First-principles data

* Ba4SrGa5Sn [P-6m2, no. 187], (10-10) surface plane, terminated by 2 Ba over 2 Ga: DFT-r2SCAN work function 2.39 eV
* BiGe4Te5 [Immm, no. 71], (011) surface plane, terminated by half a layer of Te over Ge, Te and Ge: r²SCAN+rVV10 surface energy 0.28 J/m²
* CsCl-type PdAl, (100) surface plane, terminated by half a layer of Pd over Al: DFT-r2SCAN outer atoms move out from slab middle (Pd) -0.16 Å
* Na2Hf(OH)6 [R-3, no. 148], (10-14) surface plane, terminated by H over OH, NaOH and O, from the bulk band edges: r²SCAN+rVV10 ionization potential 5.60 eV
* copper iodate [P2_1/m, no. 11]: DFT-HSE06 calculated layer band gap 3.63 eV
* YBiSe3 [P2_1/m, no. 11], point defect Se(i): DFT-HSE06 (remark: further charges may be stable) transition level above valence band (0/-2) 1.45 eV, transition level below conduction band (0/-2) 0.47 eV
* CuMg2GaSe4 [I-42m, no. 121], point defect Zn(Ga): r²SCAN with HSE06 band edges (remark: further charges may be stable) unpaired electrons (charge 0) 1, unpaired electrons (charge -1) 0.00
* zinc-blende boron nitride, In(i) diffusion, q=+3: DFT-r2SCAN (remark: In r2SCAN a form with the displaced host atom further from the guest, or the host further rearranged, lies up to 0.3 eV below the lowest compact form; this method missed its lab check) migration barrier (in all three dimensions) 4.78 eV
* B-Nb2O5 [C2/c], interstitial Li, in the growth that favours it most: r²SCAN with HSE06 band edges (remark: further charges may be stable) formation energy with Fermi level in mid gap -1.20 eV
* cubic Laves phase LaNi2, dilute Fe solute: DFT-r2SCAN (remark: it replaces Ni; with a chemical potential of -0.3 eV for the replaced atom) heat of solution from its element 0.59 eV
* La7Pt3 [P6_3mc, no. 186], (10-11) surface plane, terminated by Pt over 2 La (out of 3 La) and 2 La: DFT-r2SCAN work function 2.77 eV
* ScZrAl2 [P4/mmm, no. 123], (100) surface plane, terminated by half a layer of Al over ScZr: DFT-r2SCAN surface energy 1.69 J/m²
* Ba3BAsS7 [Pnma, no. 62], (010) surface plane, terminated by half a layer of S over half a layer of S and Ba3BAsS3: r²SCAN+rVV10 outer atoms move out from slab middle (S) -0.09 Å
* hexagonal perovskite Ba5Ta4O15, (01-11) surface plane, terminated by O over Ba, from the bulk band edges: DFT-r2SCAN ionization potential 3.73 eV
* CsCl-type YbRh, (111) surface plane, terminated by half a layer of Rh over Yb: DFT-r2SCAN tensile surface stress averaged over directions 2.0 N/m
* ordered ZnTe0.5Se0.5 [Cm, no. 8], point defect Se(Zn), site 2a: 0.24 0 0.75: r²SCAN+rVV10 with HSE06 band edges transition level above valence band (+1/0) 0.39 eV, transition level below conduction band (+1/0) 1.72 eV, transition level above valence band (0/-1) 1.41 eV, transition level below conduction band (0/-1) 0.70 eV, transition level above valence band (-1/-2) 1.41 eV, transition level below conduction band (-1/-2) 0.69 eV
* BeCdGe2P4 [I-4, no. 82], point defect Sb(Ge), Wyckoff site 2b, x = 0, y = 0, z = 0.5, growth conditions minimizing the defect formation energy: r²SCAN with HSE06 band edges formation energy with Fermi level at valence band top (charge +1) 0.33 eV, formation energy with Fermi level at valence band top (charge 0) 1.43 eV, formation energy with Fermi level at valence band top (charge -1) 2.87 eV
* BaPb2(CO3)2F2 [R-3m], (0001) surface, ending in Pb over CO3, from the bulk band edges: r²SCAN+rVV10 electron affinity 0.84 eV
* PrZnSbO [P4/nmm, no. 129], (101) surface plane, terminated by Pr over ZnO: DFT-r2SCAN (remark: 4f levels left out) calculated gap at face 0.19 eV
* LaHAt2 [P6_3/mmc, no. 194]: r²SCAN+rVV10 exfoliation energy 15.3 meV/Å², exfoliation energy 60 meV/atom, layer ionisation energy 6.25 eV, layer electron affinity 3.05 eV
* Ag2SnGeS4 [Pmn2_1, no. 31], point defect Ag(Sn): r²SCAN with HSE06 band edges zero phonon line (hole capture at charge -3) 1.59 eV, relaxation energy (hole capture at charge -3) 0.39 eV, mean phonon energy (hole capture at charge -3) 25 meV, lower bound on the Huang Rhys factor (hole capture at charge -3) 16.0, classical barrier to nonradiative capture (hole capture at charge -3) 0.91 eV, emission peak if radiative (hole capture at charge -3) 1.20 eV
* cubic Pb2ScTaO6 [Fm-3m], (110) surface, ending in half a plane of O over Pb2ScTaO2: DFT-r2SCAN calculated gap at face 2.72 eV
* Y3Cu4Si4 [Immm, no. 71]: DFT-r2SCAN volume 16.7 Å³ per atom
* tribarium silicate [I4/mcm, no. 140], point defect As(Si): r²SCAN with HSE06 band edges (remark: further charges may be stable) zero phonon line (hole capture at charge -1) 2.64 eV, relaxation energy (hole capture at charge -1) 1.37 eV, mean phonon energy (hole capture at charge -1) 50 meV, lower bound on the Huang Rhys factor (hole capture at charge -1) 27.3, classical barrier to nonradiative capture (hole capture at charge -1) 0.29 eV, emission peak if radiative (hole capture at charge -1) 1.27 eV
* HfNbO4 [I4_1md, no. 109], (100) surface plane, terminated by O over HfNbO2: DFT-r2SCAN filled surface states above valence top 0.12 eV, tensile surface stress averaged over directions 1.5 N/m
* Eu5Pb3 [I4/mcm, no. 140], (110) surface plane, terminated by half a layer of Eu2Pb2 over 2 Eu: DFT-r2SCAN moment within spheres of topmost atoms (Eu) 7.01 μB
* ordered Ga0.25Al0.75N [Cm, no. 8], point defect Mg(Ga), at the chemical potential limit most favorable to the defect: r²SCAN with HSE06 band edges (remark: further charges may be stable) formation energy with Fermi level at valence band top (charge 0) 2.08 eV, formation energy with Fermi level at valence band top (charge -1) 3.03 eV
* KAu(SO4)2 [C2/c, no. 15], (100) surface plane, terminated by O over S, O and O, from the bulk band edges: DFT-HSE06 electron affinity 7.06 eV
* SrIrSi2 [Cmcm, no. 63], (010) surface plane, terminated by Si over Si: DFT-r2SCAN work function 5.28 eV
* HfSiTe4 [Cmc21], (010) surface, ending in Te over Te and Te, from the bulk band edges: DFT-HSE06 electron affinity 3.92 eV
* BaPdS2 [Cmcm, no. 63], self-trapped hole: r²SCAN+rVV10 (remark: no self-trapped carrier was found) trapping energy 0.00 eV
* ferroelectric orthorhombic hafnia, point defect Ta(Hf): DFT-HSE06 (remark: shallow levels aren't counted) highest stable charge 1 e